Ag7CuB24O40 (space group #1) by r2SCANh → formation energy -2.21 eV/atom
Pt17BO36 (space group P-3m1) by optB86b-vdW → formation energy -0.58 eV/atom
MoFeB (space group Pnma) by DFT (r2SCAN) → formation energy -0.33 eV/atom
Sr16Al24O48Se3S (space group #216) by DFT (r2SCAN) → formation energy -3.24 eV/atom
Zr-Ta-Ga compound Zr3Ta2Ga3 (space group #193) by DFT (r2SCAN) → formation energy -0.54 eV/atom
Sc2PTe (space group #166) by DFT (r2SCAN) → formation energy -1.58 eV/atom
CsNdZnTe3 (space group Cmcm) by r2SCAN+rVV10 → formation energy -1.31 eV/atom
Mg2Cd2TeSe3 (space group C2) by r2SCAN+rVV10 → formation energy -1.00 eV/atom
Ca8TiGe7O24 (space group #2), no spin by r2SCANh → formation energy -2.61 eV/atom
Cu2PSe3 (space group #44) by r2SCAN+rVV10 → formation energy -0.14 eV/atom
SrPbGeO4 (space group #19) by DFT (r2SCAN) → formation energy -2.17 eV/atom
ruthenium beryllium germanide (Ru2BeGe) (space group #225) by DFT (r2SCAN) → formation energy -0.27 eV/atom
CaTiO3 (space group R-3) by hybrid DFT (HSE06) → formation energy -3.24 eV/atom; vs lab value: CaTiO3 (α): formation enthalpy -1658.5 kJ/mol, or -3.4379 eV/atom (298 K)
Ag2MgGeSe4 (space group Pc) by r2SCAN+rVV10 → formation energy -0.52 eV/atom
Cd2GeSe4 (space group I-4) by hybrid DFT (HSE06) → formation energy -0.56 eV/atom
ScGa15As12P4 (space group #160) by r2SCANh → formation energy -0.51 eV/atom